Simulation summary

Calculations on CaSrNF in R3m, #160 with PET-MAD-S 1.6 (machine-learned potential) yield an elastic constant C44 of 40.14 GPa, a Poisson's ratio (Hill average) of 0.225, a longitudinal speed of sound in a polycrystal of 5.541 km/s, a transverse speed of sound in a polycrystal of 3.302 km/s and an elastic Debye temperature of 421.6 K. With DFT (PBEsol), we obtain for LiFe3C in Pm-3m an elastic constant C44 of 65.93 GPa, a largest spin moment on one atom of 1.748 μB, a Poisson's ratio (Hill average) of 0.302, a longitudinal speed of sound in a polycrystal of 7.273 km/s, a transverse speed of sound in a polycrystal of 3.870 km/s and an elastic Debye temperature of 589.7 K. With PET-OMAD-S (machine-learned potential), we obtain for Rb2CdSnTe4 in I-42m an elastic constant C44 of 8.25 GPa, a Poisson's ratio (Hill average) of 0.238, a longitudinal speed of sound in a polycrystal of 2.308 km/s, a transverse speed of sound in a polycrystal of 1.354 km/s and an elastic Debye temperature of 136.4 K. Calculations on Zn12Ag3Ti in P4/mmm, #123 with PET-OMAD-S (machine-learned potential) yield an elastic constant C44 of 52.10 GPa and a Poisson's ratio (Hill average) of 0.305. With MACE-MPA-0 (machine-learned potential), we obtain for Co7Ti6 in R-3m, #166 an elastic constant C44 of 40.22 GPa, a Poisson's ratio (Hill average) of 0.355, a longitudinal speed of sound in a polycrystal of 5.879 km/s, a transverse speed of sound in a polycrystal of 2.786 km/s and an elastic Debye temperature of 395.9 K. With PET-OMat-S (machine-learned potential), we obtain for NbHf3C2Si2 in P3m1, #156 an elastic constant C44 of 132.2 GPa, a Poisson's ratio (Hill average) of 0.252, a longitudinal speed of sound in a polycrystal of 5.619 km/s, a transverse speed of sound in a polycrystal of 3.237 km/s and an elastic Debye temperature of 432.0 K. Calculations on Sn2ZnHgSb4 in I-4, #82 with PET-OMat-S (machine-learned potential) yield an elastic constant C44 of 22.79 GPa and a Poisson's ratio (Hill average) of 0.311. With r2SCAN meta-GGA, we obtain for InMn in P4/mmm, #123 (remark: doubtful) an elastic constant C44 of 36.32 GPa, a Poisson's ratio (Hill average) of 0.209, a longitudinal speed of sound in a polycrystal of 3.558 km/s, a transverse speed of sound in a polycrystal of 2.158 km/s and an elastic Debye temperature of 268.1 K. Calculations on ordered YAs0.5Sb0.5 in P6_3/mmc, #194 with PET-MAD-S 1.6 (machine-learned potential) yield an elastic constant C44 of 55.40 GPa, a Poisson's ratio (Hill average) of 0.219, a longitudinal speed of sound in a polycrystal of 4.694 km/s, a transverse speed of sound in a polycrystal of 2.814 km/s and an elastic Debye temperature of 306.8 K. Calculations on Zn2Hg2S3Te in P3m1, #156 with MACE-MPA-0 (machine-learned potential) yield an elastic constant C44 of 12.22 GPa, a Poisson's ratio (Hill average) of 0.353, a longitudinal speed of sound in a polycrystal of 3.244 km/s, a transverse speed of sound in a polycrystal of 1.544 km/s and an elastic Debye temperature of 175.6 K. With PET-OMAD-S (machine-learned potential), we obtain for In4Ag in I4/m, #87 an elastic constant C44 of 1.76 GPa and a Poisson's ratio (Hill average) of 0.451. Calculations on Sn2Si7C in R3m, #160 with PET-OMAD-S (machine-learned potential) yield an elastic constant C44 of 32.79 GPa, a Poisson's ratio (Hill average) of 0.287, a Vickers hardness (empirical estimate) of 6.286 GPa, a longitudinal speed of sound in a polycrystal of 6.189 km/s, a transverse speed of sound in a polycrystal of 3.382 km/s and an elastic Debye temperature of 411.3 K. With PET-MAD-S 1.6 (machine-learned potential), we obtain for Ti6CuGa2 in P-62m an elastic constant C44 of 65.91 GPa, a Poisson's ratio (Hill average) of 0.283, a longitudinal speed of sound in a polycrystal of 5.818 km/s, a transverse speed of sound in a polycrystal of 3.199 km/s and an elastic Debye temperature of 420.2 K. Calculations on Ti5Ru4Al in P4/mmm with PET-MAD-S 1.6 (machine-learned potential) yield an elastic constant C44 of 71.94 GPa, a Poisson's ratio (Hill average) of 0.273, a longitudinal speed of sound in a polycrystal of 5.895 km/s, a transverse speed of sound in a polycrystal of 3.295 km/s and an elastic Debye temperature of 444.4 K. With PET-MAD-S 1.6 (machine-learned potential), we obtain for Zn3Se2Te in F222, #22 an elastic constant C44 of 37.73 GPa, a Poisson's ratio (Hill average) of 0.281, a longitudinal speed of sound in a polycrystal of 4.137 km/s, a transverse speed of sound in a polycrystal of 2.284 km/s and an elastic Debye temperature of 260.6 K. With MACE-MPA-0 (machine-learned potential), we obtain for Cd3MgS2Se2 in R3m, #160 an elastic constant C44 of 11.83 GPa, a Poisson's ratio (Hill average) of 0.361, a longitudinal speed of sound in a polycrystal of 3.823 km/s, a transverse speed of sound in a polycrystal of 1.785 km/s and an elastic Debye temperature of 198.5 K. With MACE-MPA-0 (machine-learned potential), we obtain for Ru3Co2Ni2 in R-3m an elastic constant C44 of 123.1 GPa, a Poisson's ratio (Hill average) of 0.269, a longitudinal speed of sound in a polycrystal of 6.417 km/s, a transverse speed of sound in a polycrystal of 3.609 km/s and an elastic Debye temperature of 516.3 K. With MACE-MPA-0 (machine-learned potential), we obtain for Al2Cu2Co in I4mm, #107 an elastic constant C44 of 99.38 GPa and a Poisson's ratio (Hill average) of 0.344. Calculations on CuSc3Mg2 in P4/mmm, #123 with SevenNet-l3i5 (machine-learned potential) yield an elastic constant C44 of 30.89 GPa, a Poisson's ratio (Hill average) of 0.341, a longitudinal speed of sound in a polycrystal of 4.945 km/s, a transverse speed of sound in a polycrystal of 2.428 km/s and an elastic Debye temperature of 292.7 K. With Stillinger-Weber (force field), we obtain for Zn8Se4TeS3 in R3m, #160 an elastic constant C44 of 33.13 GPa, a highest zone-centre vibration of the computed cell of 431.4 cm⁻¹, an energy of mixing from Zn2SeTe and Zn2SeS in the R3m structure of 12.69 meV/atom, a Poisson's ratio (Hill average) of 0.313, a longitudinal speed of sound in a polycrystal of 4.977 km/s and a transverse speed of sound in a polycrystal of 2.595 km/s. Calculations on Y2SiSe in I4_1/amd, #141 with MACE-MPA-0 (machine-learned potential) yield an elastic constant C44 of 28.54 GPa, a Poisson's ratio (Hill average) of 0.229, a longitudinal speed of sound in a polycrystal of 5.135 km/s, a transverse speed of sound in a polycrystal of 3.045 km/s and an elastic Debye temperature of 344.2 K. With SevenNet-l3i5 (machine-learned potential), we obtain for Ge3Si6C in R3m, #160 an elastic constant C44 of 39.76 GPa, a Poisson's ratio (Hill average) of 0.302, a Vickers hardness (empirical estimate) of 5.714 GPa, a longitudinal speed of sound in a polycrystal of 6.225 km/s, a transverse speed of sound in a polycrystal of 3.314 km/s and an elastic Debye temperature of 411.7 K. Calculations on Mg7In in P-6m2 with PET-OMAD-S (machine-learned potential) yield an elastic constant C44 of 16.19 GPa and a Poisson's ratio (Hill average) of 0.295. With EAM (force field), we obtain for WPt8 in I4/mmm an elastic constant C44 of 64.60 GPa, a Poisson's ratio (Hill average) of 0.405, a longitudinal speed of sound in a polycrystal of 3.863 km/s, a transverse speed of sound in a polycrystal of 1.541 km/s and an elastic Debye temperature of 209.2 K.